Computed values

When Mo3WSe8 [No. 187] is calculated with rev-vdW-DF2, the V/N is 21 A^3/atom.

When NbMoCo2Si2 [Pmn21] is calculated with DFT (PBE), the V/N is 13 A^3/atom.